Simulation summary

Within r²SCAN+rVV10, the reaction Si-H + H2S → Si-SH + H2 of one molecule with one Si-H bond in hydrogenated amorphous silicon nitride (SiN:H) with 20% H (modelled as Si44N62H26) (at one 1.48 Å bond picked for a low transition state, with the attacked Si bonded to 1 H and 3 N, and the leaving H to 1 Si) (remark: this method missed its lab check on reaction energies; the glass is a bond-switching model; other bonds change too) is found to have a reaction energy (relative to the gas-phase molecule and pristine glass, by-product in the gas phase, negative if exothermic) of -0.55 eV.
one Zr atom on free-standing monolayer 1T-SnS2 with one S vacancy in the upper face was studied in r²SCAN+rVV10 (remark: this method missed its lab check; a lower state that displaces an atom of the sheet isn't counted), where its adsorption energy at the most stable site, relative to the isolated atom (positive = bound) equals 8.92 eV, its formation energy at the most stable site, referenced to bulk Zr equals -2.97 eV and its lowest-energy-site energy with respect to an adatom on the pristine monolayer equals -2.80 eV.
Within PBEsol, Cu at the coincidence interface of Al(111) with Al2-terminated α-Al2O3(0001) (one solute atom per 0.83 nm², matched at 3:1 surface cells, rotated by 30°, Al2O3 strained by 2.8% and 2.8%) (remark: the same calculation in r2SCAN missed its lab check; an idealized interface, with no sites tried inside the Al2O3; the interface's composition is only metastable; the fracture surfaces are metastable; the conductor would break within itself first) is found to have a Rice-Wang strengthening energy per solute atom (positive = strengthening, negative = embrittling), solute remaining on the Al surface of 0.10 eV.
Within scalar-relativistic r²SCAN, an isolated pair of neutral Mn and Tl atoms (lowest electronic state found) is found to have an energy of the highest occupied orbital at an internuclear distance of 1.3 Å of -4.69 eV, an energy of the highest occupied orbital at an internuclear distance of 1.4 Å of -4.12 eV, an energy of the highest occupied orbital at an internuclear distance of 1.5 Å of -4.26 eV, an energy of the highest occupied orbital at an internuclear distance of 1.6 Å of -4.38 eV, an energy of the highest occupied orbital at an internuclear distance of 1.8 Å of -4.17 eV and an energy of the highest occupied orbital at an internuclear distance of 2 Å of -3.93 eV.
the gas-phase reaction Sn(tBu)(NMe2)3 + H2O → Sn(NMe2)3(OH) + isobutane was studied in PBE0-D3(BJ), where its modulus of the imaginary harmonic frequency of the transition structure equals 1440 1/cm, its breaking O-H bond length in the transition state equals 1.221 Å, its breaking Sn-C bond length in the transition state equals 2.604 Å, its dTS(C-H), forming bond equals 1.420 Å and its dTS(Sn-O), forming bond equals 2.215 Å.
Within LC-ωPBE, near-interface Si dangling bond (back bonds: 2 Si, 1 O) in SiO2 on Si(001) (1.2 Å into the Si from interface 1, total charge 0, reaction: Si• + HCl → Si-Cl + H) (remark: one path at one site in one model; the released atom ends up bonded, not free; an end point may not be fully relaxed; the path dips below its start; not checked against measurements) is found to have a relative energy of the initial state (zero: separated neutral dangling bond and HCl gas molecule) of 0.48 eV.
P21/c-phase Hf0.5Zr0.5O2 with an uncompensated oxygen-vacancy concentration of 1.56% of oxygen sites (clamped to the polar phase's (111) plane at 0% biaxial strain, in its own lowest orientation, one quasi-random Hf16Zr16O63 cell) was studied in r²SCAN+rVV10 (remark: the monoclinic phase is strongly distorted), where its mean qB(Hf) equals 2.73 e, its mean qB(Zr) equals 2.61 e and its mean qB(O) equals -1.36 e.
Within DD-PBE0 on HSE06 geometries, the point defect N_i in w-aluminum nitride (charge -2, spin 1/2, about Cs symmetry, nucleus: N with 4 Al at 1.75 to 1.97 Å, with the most spin) (remark: this charge is never the stable one) is found to have an a_iso(¹⁴N) of 45.2 MHz, a ¹⁴N anisotropic hyperfine constant b (A∥ = a + 2b) of 23.6 MHz, a ¹⁴N quadrupole coupling constant e²qQ/h of 2.23 MHz and a local spin population from Voronoi analysis of 0.428 electrons.
the SiCl4 + SiH2I2 → SiCl3I + SiH2ClI TS (ligand exchange, gas phase) (singlet path) was studied in ωB97X-D3(BJ), where its imag. freq. (abs. value) equals 129 1/cm and its Hirshfeld group charge Q of the atoms originating from the first reactant equals -0.18 e.
Within B2GP-PLYP-D3(BJ)//ωB97X-D3(BJ), the gas-phase dissociative electron attachment e⁻ + Mo(MeCp)(CO)2(NO) → Mo(MeCp)(CO)2 + NO⁻ (remark: not checked against measurements) is found to have a thermochemical onset at 0 K of 3.95 eV.
AlN (wurtzite), Zn content 8.33% and Si content 8.33% of cation sites ((0001) film at -2% biaxial strain, one quasi-random Al40Zn4Si4N48 cell) was studied in r²SCAN+rVV10 (remark: this method missed its lab check), where its thickness-mode electromechanical coupling coefficient kt² equals 3.1 %.
a 6-atom Ru cluster on bare NiAl(110) (lowest form found, unreacted with the surface) was studied in r²SCAN+rVV10 (remark: this method missed its lab check; a larger cell may hold a lower, longer shape), where its island binding energy per atom with respect to well-separated adatoms (> 0 if bound) equals 0.66 eV, its single-atom removal energy, referenced to an isolated adatom on the surface equals 0.92 eV, its energy per atom relative to the bulk metal equals 1.46 eV, its binding energy per atom relative to free atoms (positive = bound) equals 5.21 eV, its fragmentation energy, N → 4 + 2 atoms, both fragments adsorbed equals 1.26 eV and its fragmentation energy, N → 3 + 3 atoms, both fragments adsorbed equals 2.27 eV.
Within r2SCAN, cubic SiC (3C, F-43m) with 6.25% of the carbon atoms replaced by indium (3.0×10²¹ cm⁻³) (periodic array of neutral dopants, at the undoped r2SCAN lattice, no spin-orbit coupling) (remark: not checked against measurements; the conduction band edge is ill-defined) is found to have a doping-induced energy shift of the bottom level of the split CB edge manifold of -0.601 eV, an unfolded spectral weight of the lowest component of the split conduction band minimum of 26 %, a doping-induced shift of the second-lowest level of the split conduction band edge of 0.345 eV and a CB-edge spectral weight in the 2nd-lowest split level of 63 %.
gaseous AlCl3(OH2)⁺ (doublet, cation of: aquatrichloroaluminium) was studied in ωB97X-D3(BJ), where its minimum Al–Cl distance between central atom and ligand equals 2.036 Å, its longest center-to-ligand Al–Cl distance equals 2.159 Å, its Al–O interatomic distance equals 1.867 Å, its smallest Cl–Al–Cl valence angle equals 76 degrees, its largest Cl–Al–Cl bond angle equals 129 degrees and its smallest Cl–Al–O bond angle equals 105 degrees.
An O atom (neighbours In at 2.09 Å (which has 3 O), In at 2.12 Å (6 O), In at 2.14 Å (5 O); 2.69 Å from the defect) at an O vacancy (charge +1; the missing O was bonded to 3 In; nearest metals In at 1.9 Å, In at 2.1 Å, In at 2.3 Å, In at 3.4 Å and In at 3.4 Å) in amorphous indium gallium oxide with an atomic In:Ga ratio of 2:1 was studied in LAK on r²SCAN geometries (remark: not checked against measurements; a learned potential made the glass; this form is never the stable one in HSE06), where its ¹⁷O isotropic hfcc equals -56.0 MHz, its oxygen-17 principal hyperfine parameter A of smallest magnitude equals -46.9 MHz, its ¹⁷O HFC tensor principal value of intermediate magnitude equals -47.3 MHz and its ¹⁷O HFC tensor principal value of greatest magnitude equals -73.9 MHz.
An isolated 1.24 nm thick (010) slab of orthorhombic titanium disilicide (TiSi2) (Fddd, #70) (with a the shortest axis and c the longest, 18 atomic layers, both faces Si-terminated and cut 0.72 Å above the next Ti layer, 300 K, current along [10-1]) was studied in RPBE on rescaled r²SCAN geometries (remark: not checked against measurements), where its ballistic conductance per unit width for a Fermi level shift of -0.2 eV equals 8.38 G₀/nm, its ballistic conductance per unit width for a Fermi level shift of -0.1 eV equals 7.71 G₀/nm, its ballistic conductance per unit width for a Fermi level shift of +0.1 eV equals 7.02 G₀/nm and its ballistic conductance per unit width for a Fermi level shift of +0.2 eV equals 6.16 G₀/nm.
Within PBE0-D3(BJ)//ωB97X-D3(BJ), the gas-phase dissociative ionization e⁻ + Si(NMe2)2(NEtMe) → Si(NMe2)(NEtMe)⁺ + NMe2 + 2 e⁻ (remark: not checked against measurements) is found to have a thermochemical onset at 0 K of 9.24 eV.
The reaction SiCl4(g) → SiCl3* + Cl* (dissociative adsorption; SiCl3 goes to the C atom and Cl to the Si atom) at an atom of a step's edge and the lower terrace's nearest (bare Si and bare C) on H-covered 4H-SiC(000-1) with bilayer steps, apart from the reacting sites (2.62 nm² cell) was studied in r²SCAN+rVV10 (remark: this method missed its lab check on barriers), where its transition-state energy relative to the adsorbed state equals 0.48 eV, its transition-state energy relative to the separated reactants equals 0.08 eV, its activation energy of the reverse reaction equals 1.21 eV and its overall energy barrier (largest rise from any state to a later one) equals 0.48 eV.
The point defect Ru_Ga in wurtzite gallium nitride (net spin 0 μB at charge +1 and 1 μB at charge 0) was studied in HSE06 (remark: from an extrapolated curve; such barriers missed their lab check, and real ones can be far lower), where its classical barrier to electron trapping by the defect in charge state +1, from configuration-coordinate curves equals 0.01 eV.
Within LAK + defect scattering theory, the point defect V_Ni in orthorhombic dinickel silicide (Ni2Si) (Pnma, #62) (the 4c Ni site whose nearest neighbor is Si at 2.29 Å) (remark: not checked against measurements) is found to have a direction-averaged residual resistivity per atomic percent in the dilute limit of 10.6 μΩ cm per at.%.
Within ωB97X-D3(BJ), gaseous MoS⁻ (sextet, anion of: molybdenum monosulfide) is found to have a Mo–S interatomic distance of 2.197 Å.
oxygen vacancy in low-density amorphous InGaZnO4 (5.53 g/cm³) (168-atom sample no. 5) was studied in DD-PBE0 + transition-state theory with r²SCAN prefactors (remark: a learned potential made the glass; not checked against measurements; corrected for the glass's own relaxation), where its log10 D (cm²/s) at 100 °C, EF at the CBM, with trapping in charge state 0 equals -30.8, its log10 D (cm²/s) at 200 °C, EF at the CBM, with trapping in charge state 0 equals -24.3, its log10 D (cm²/s) at 300 °C, EF at the CBM, with trapping in charge state 0 equals -20.0 and its log10 D (cm²/s) at 400 °C, EF at the CBM, with trapping in charge state 0 equals -17.0.
A surface Mo atom (bonded to O and 10 Mo, and to 2 C of the adsorbate; 0.9 Å below the adsorbate-free surface's top heavy atom) beside intact adsorbed tricarbonyl(1,3-cyclohexadiene)ruthenium on O-covered Mo(110) (0.50 ML, threefold sites, 2×1) (coverage 0.89 per nm²) was studied in RPBE ΔSCF on r²SCAN+rVV10 geometries (remark: its lab check passed, but had no case like this; at best metastable, as a reacted form is lower), where its Fermi-referenced Mo 3d5/2 XPS binding energy calibrated to a single measured peak equals 228.35 eV and its XPS chemical shift of Mo 3d5/2 from the substrate component equals 0.45 eV.
Within PBEsol + a Boltzmann size-effect model, full-Heusler InNi2Sc (averaged over orientations, single crystal with fully diffuse surfaces) (remark: not checked against measurements; its bulk resistivity comes from a calculation that missed its lab check) is found to have an electrical resistivity at T = 295 K for a square cross-section interconnect line with 5 nm width of 32.9 μΩ-cm, an electrical resistivity at T = 295 K for a square cross-section interconnect line with 10 nm width of 23.0 μΩ-cm, an electrical resistivity at T = 295 K for a square cross-section interconnect line with 20 nm width of 18.2 μΩ-cm and an electrical resistivity at T = 295 K for a square cross-section interconnect line with 50 nm width of 15.5 μΩ-cm.
Within transition-state theory on optB88-vdW//r²SCAN+rVV10, dicarbonyl(methylcyclopentadienyl)(nitrosyl)molybdenum adsorbed on bare W(110) (1.13 nm² cell, gas at 10 Pa) (remark: not checked against measurements; the adsorbed molecule has a nearly broken bond) is found to have a log10 of the equilibrium fractional coverage of the molecular (non-dissociated) precursor state at 250 °C, ignoring its reactions of 0.0.
Within HSE06 on r²SCAN+rVV10 geometries, N dopant on the O site at the 180° (100) domain wall in orthorhombic Pca2_1 HfO2 (with the tetragonal pattern reversed and the polar layers in register, charge -1, defect at (0.25, 0.25, 0.25) of the non-polar parent's cell, 4-fold O site, one defect per 51 Å² of wall) (remark: not checked against measurements; uncorrected for its images' field, which can attract the wall) is found to have a domain-wall binding energy of the defect (positive = bound) of -0.008 eV and an absolute value of the defect energy difference between the two domains of 0.002 eV.
The model's 3 O atoms bonded to two Si and one Hf in the amorphous SiO2 in a stack of HfO2 on SiO2 (both amorphous, model 2) was studied in PBEsol on HSE06 geometries (remark: atoms' shifts narrowly missed their lab check; one small model of the interface; includes this model's interface dipole), where its average initial-state oxygen 1s core-level binding energy shift with respect to the mean line position within the amorphous HfO2 equals 1.00 eV, its minimum O 1s binding energy shift without final-state screening, measured from the average line inside the amorphous HfO2 equals 0.62 eV and its maximum O 1s binding-energy shift in the initial-state approximation, referenced to the mean in the amorphous HfO2 interior equals 1.23 eV.
an adlayer of atomic Si on Ni/Si-terminated NiSi(010) (axes b < a < c) (1.16 nm² cell) was studied in optB88-vdW//rev-vdW-DF2 (remark: not checked against measurements; at best metastable in rev-vdW-DF2), where its adlayer formation energy per adsorbate at 15.6/nm², with gaseous SiH4 and H2 as reference states equals -0.18 eV and its adlayer formation energy per adsorbate at 17.3/nm², with gaseous SiH4 and H2 as reference states equals 0.00 eV.
Within HSE06 (partly with r²SCAN force constants) + T-matrix and Boltzmann transport, the point defect W_C in cubic carbon (C) (Fd-3m, #227) (charge +1, 1 unpaired electron, no free-carrier scattering, 1e20 defects/cm³) (remark: the same calculation in r2SCAN missed its lab check on dopants that give free carriers; leaves out scattering by the defect's spin or reorientation; rough, as its electronic state depends on the k-points; the force constants are rough) is found to have a mean defect scattering rate of 4 THz phonons of 1200 ns⁻¹, a mean defect scattering rate of 6 THz phonons of 44 ns⁻¹, a mean defect scattering rate of 8 THz phonons of 50 ns⁻¹, a mean defect scattering rate of 12 THz phonons of 140 ns⁻¹, a mean defect scattering rate of 16 THz phonons of 230 ns⁻¹ and a mean defect scattering rate of 24 THz phonons of 140 ns⁻¹.
substitutional As on Si sites at the MoSi2(110)/TaN(0001) interface (tetragonal MoSi2, Ta-terminated WC-type TaN) (one solute atom per 0.71 nm², matched at 4:9 surface cells, rotated by 0.1°, TaN strained by 2.8% and 2.5%) was studied in r2SCAN (remark: this method missed its lab check; an idealized interface, with no sites tried inside the TaN; the host has moments that may be an artifact; the conductor would break within itself first), where its free-surface minus interface segregation energy per solute atom (Rice-Wang, negative = embrittling), with the solute on the TaN fracture surface equals -2.46 eV and its W_sep(segregated) − W_sep(clean) per unit area, solute on the TaN fracture surface equals -0.56 J/m^2.
Within HSE06 on r²SCAN geometries, an O atom (bonded to 3 In and 1 Ga at 1.94 to 2.44 Å) in amorphous indium gallium oxide with an atomic In:Ga ratio of 1:1 (defect-free, quenched sample 2) (remark: such values missed their lab check; a learned potential made the glass) is found to have a C_Q(¹⁷O) of 3.75 MHz.
the gas-phase dissociation LaH(OMe)2 → LaH(OMe) + OCH3 was studied in ωB97M-V//ωB97X-D3(BJ) (remark: not checked against measurements), where its ΔE_diss(0 K) equals 4.82 eV.